DD-r2SCANH gives Engel's salt (KMgH9C2O10) a calculated largest spacing between adjacent energy levels near the Fermi level of 9.923 eV and a calculated energy separation between the highest filled and lowest empty states of 9.923 eV.

HSE12+SOC predicts that neutral antisite Si on the Sn sublattice (site 1 of 2) in Si3Ge2Sn [Pmm2, #25] (24-site supercell) has a calculated largest spacing between adjacent energy levels near the Fermi level of 0.928 eV and a calculated energy separation between the highest filled and lowest empty states of 0.928 eV.

hybrid DFT (HSE06) predicts that lead(II) zirconate [Imma, #74] has a calculated largest spacing between adjacent energy levels near the Fermi level of 3.132 eV and a calculated energy separation between the highest filled and lowest empty states of 3.132 eV.

hybrid DFT (HSE06) gives a S atom occupying a Ge lattice site in antifluorite dimagnesium germanide [Fm-3m, #225] (25% S-doped) a calculated largest spacing between adjacent energy levels near the Fermi level of 0.206 eV and a calculated energy separation between the highest filled and lowest empty states of 0.000 eV. As measured, undoped Mg2Ge (antifluorite, Fm-3m) has a band gap of 0.54 eV (298 K, indirect).

DFT (r2SCAN) predicts that Te substituting for P (6-fold site) in CsRbAuP [Amm2] (1 in 8) has a calculated largest spacing between adjacent energy levels near the Fermi level of 0.908 eV and a calculated energy separation between the highest filled and lowest empty states of 0.000 eV.

optB88-vdW gives a Br atom occupying an O lattice site in Ge2N2O [Cmc21, #36] (12.5% Br-doped) a calculated largest spacing between adjacent energy levels near the Fermi level of 2.603 eV and a calculated energy separation between the highest filled and lowest empty states of 0.000 eV.

DFT (LDA) predicts that a neutral Cd-on-Zn antisite in Cd2HgZnTe4 [Pmm2] (32-atom cell) has a calculated largest spacing between adjacent energy levels near the Fermi level of 0.236 eV and a calculated energy separation between the highest filled and lowest empty states of 0.236 eV.

hybrid DFT (HSE06) predicts that a Cl atom occupying a S lattice site (site 5 of 10) in silver zinc indium sulfide (AgZn3InS5) [P1, #1] (1 in every 20 substituted) has a calculated largest spacing between adjacent energy levels near the Fermi level of 1.357 eV, a calculated energy separation between the highest filled and lowest empty states of 0.554 eV, a net spin magnetization integrated over the cell of 1 μB and a largest atomic spin magnetic moment of 0.249 μB.

hybrid DFT (HSE06) predicts that neutral antisite Pt on the Hf sublattice (next to 1 S and 5 Se) in a sheet of Hf2Pt3S7Se3 (30-site supercell) has a calculated largest spacing between adjacent energy levels near the Fermi level of 1.677 eV and a calculated energy separation between the highest filled and lowest empty states of 1.677 eV.

TASK gives AgSeF5 [Cc] a calculated largest spacing between adjacent energy levels near the Fermi level of 4.125 eV and a calculated energy separation between the highest filled and lowest empty states of 4.125 eV.

hybrid DFT (HSE06) gives Rb2K4SbBi [P-6m2, #187] a calculated largest spacing between adjacent energy levels near the Fermi level of 0.483 eV and a calculated energy separation between the highest filled and lowest empty states of 0.483 eV.

r2SCAN0 gives Si substituting for N (site 1 of 3) in Ga3AlN3P [Pm] (1 in 12) (remark: doubtful) a calculated largest spacing between adjacent energy levels near the Fermi level of 1.360 eV and a calculated energy separation between the highest filled and lowest empty states of 1.360 eV.